{"compound": "Ba2Ag", "space_group": "I4/mcm", "system": "on the lattice of Ca2Ag", "method": "r2SCAN", "lowest q = 0 optical phonon frequency ν_opt (minus sign if imaginary) [cm-1]": -35.02}
{"compound": "Cd2HgSTe2", "space_group": "P3m1", "method": "r2SCAN", "lowest q = 0 optical phonon frequency ν_opt (minus sign if imaginary) [cm-1]": 20.10, "mean κ_lat (T = 300 K) [W m⁻¹ K⁻¹]": 1.290, "phonon thermal conductivity along the c-axis at 300 K [W m⁻¹ K⁻¹]": 1.101}
{"compound": "Tl2SBr6", "space_group": "Fm-3m, #225", "method": "PET-OMAD-S (machine-learned potential)", "cell volume per atom [Å^3/atom]": 28.2}
{"compound": "InGaTeS5", "space_group": "P1, #1", "method": "r2SCAN0", "computed band gap [eV]": 3.71}
{"compound": "WPt3In2", "space_group": "P4/mmm, #123", "method": "AM05", "cell volume per atom [Å^3/atom]": 16.4}
{"compound": "Ca2Ag3", "space_group": "Immm", "method": "r2SCAN", "crystallographic density Dx [g/cm3]": 5.537, "⟨dNN⟩ [Å]": 2.917, "lattice constant a [Å]": 4.389, "unit cell dimension b [Å]": 6.304, "c-axis lattice parameter [Å]": 8.752, "average distance from the Ag site to its first coordination shell [Å]": 3.038}
{"compound": "Cs2Mg3Zr2S8", "space_group": "P-1", "method": "r2SCAN", "cell volume per atom [Å^3/atom]": 28.0}
{"compound": "ZnHg3Se4", "space_group": "Amm2", "method": "HSE06", "computed band gap [eV]": 0.41}